crystal & space group & theory & result \\
\hline
Zr2Se3 & Cc & r²SCAN & single-crystal elastic constant C11 125 GPa; single-crystal elastic constant C12 39.3 GPa; single-crystal elastic constant C13 47.0 GPa; single-crystal elastic constant C22 121 GPa; single-crystal elastic constant C23 45.9 GPa; single-crystal elastic constant C33 112 GPa \\
tetragonal Al$_2$AgY$_3$ & P4/mmm & r²SCAN & single-crystal elastic constant C11 97.0 GPa; single-crystal elastic constant C12 41.5 GPa; single-crystal elastic constant C13 59.5 GPa; single-crystal elastic constant C33 90.0 GPa; single-crystal elastic constant C44 55.5 GPa; single-crystal elastic constant C66 53.1 GPa \\
orthorhombic RhRuCoTa & Pmmm & r²SCAN & single-crystal elastic constant C11 369 GPa; single-crystal elastic constant C12 230 GPa; single-crystal elastic constant C13 226 GPa; single-crystal elastic constant C22 320 GPa; single-crystal elastic constant C23 156 GPa; single-crystal elastic constant C33 382 GPa \\
ZrCuSi & Pnma & r²SCAN & single-crystal elastic constant C44 121 GPa; single-crystal elastic constant C55 98.0 GPa; single-crystal elastic constant C66 99.8 GPa \\
rhombohedral CuGdO$_3$ & R$\bar{3}$c & r²SCAN & single-crystal elastic constant C11 299 GPa; single-crystal elastic constant C12 165 GPa; single-crystal elastic constant C13 136 GPa; single-crystal elastic constant C33 233 GPa; single-crystal elastic constant C44 101 GPa; single-crystal elastic constant C14 -16.9 GPa \\
monoclinic SnPdSc$_2$ & P2$_1$/m & r²SCAN & single-crystal elastic constant C46 2.4 GPa \\
monoclinic Ga$_2$Te$_2$S & Cc & r²SCAN+rVV10 & single-crystal elastic constant C46 -2.2 GPa \\
monoclinic IrRuS$_4$ & P2$_1$/c & r²SCAN & single-crystal elastic constant C44 105 GPa; single-crystal elastic constant C55 105 GPa; single-crystal elastic constant C66 104 GPa; single-crystal elastic constant C15 2.9 GPa; single-crystal elastic constant C25 1.6 GPa; single-crystal elastic constant C35 10.0 GPa \\
triclinic AgC$_3$N$_2$H$_6$S & P$\bar{1}$ & r²SCAN+rVV10 & single-crystal elastic constant C11 33.0 GPa; single-crystal elastic constant C12 11.3 GPa; single-crystal elastic constant C13 15.6 GPa; single-crystal elastic constant C22 30.3 GPa; single-crystal elastic constant C23 13.5 GPa; single-crystal elastic constant C33 24.0 GPa \\
MgNi3Zn4 & P4/mmm & r²SCAN & single-crystal elastic constant C11 168 GPa; single-crystal elastic constant C12 94.1 GPa; single-crystal elastic constant C13 116 GPa; single-crystal elastic constant C33 141 GPa; single-crystal elastic constant C44 87.7 GPa; single-crystal elastic constant C66 64.6 GPa \\
orthorhombic Sn$_2$Ga$_2$S$_5$ & Pna2$_1$ & r²SCAN & single-crystal elastic constant C11 58.1 GPa; single-crystal elastic constant C12 8.5 GPa; single-crystal elastic constant C13 14.6 GPa; single-crystal elastic constant C22 50.1 GPa; single-crystal elastic constant C23 19.4 GPa; single-crystal elastic constant C33 51.8 GPa \\
tetragonal In$_3$AgAs$_2$S$_2$ & P$\bar{4}$m2 & r²SCAN+rVV10 & single-crystal elastic constant C11 100 GPa; single-crystal elastic constant C12 34.2 GPa; single-crystal elastic constant C13 51.4 GPa; single-crystal elastic constant C33 73.6 GPa; single-crystal elastic constant C44 22.6 GPa; single-crystal elastic constant C66 13.0 GPa \\
monoclinic Ni$_2$Sc$_5$ & C2/c & r²SCAN & single-crystal elastic constant C44 29.2 GPa; single-crystal elastic constant C55 23.2 GPa; single-crystal elastic constant C66 15.8 GPa; single-crystal elastic constant C15 5.5 GPa; single-crystal elastic constant C25 -0.4 GPa; single-crystal elastic constant C35 0.0 GPa \\
C8H14O4 & P1 & r²SCAN+rVV10 & single-crystal elastic constant C11 22.1 GPa; single-crystal elastic constant C12 10.0 GPa; single-crystal elastic constant C13 9.4 GPa; single-crystal elastic constant C22 18.5 GPa; single-crystal elastic constant C23 19.9 GPa; single-crystal elastic constant C33 39.6 GPa \\
orthorhombic Ti$_2$ZrO & Cmmm & r²SCAN & single-crystal elastic constant C11 292 GPa; single-crystal elastic constant C12 79.5 GPa; single-crystal elastic constant C13 55.6 GPa; single-crystal elastic constant C22 316 GPa; single-crystal elastic constant C23 95.1 GPa; single-crystal elastic constant C33 308 GPa \\
rhombohedral MnCuF$_6$ & R$\bar{3}$ & r²SCAN+U & single-crystal elastic constant C11 65.5 GPa; single-crystal elastic constant C12 5.6 GPa; single-crystal elastic constant C13 36.8 GPa; single-crystal elastic constant C33 115 GPa; single-crystal elastic constant C44 37.0 GPa; single-crystal elastic constant C14 -10.8 GPa \\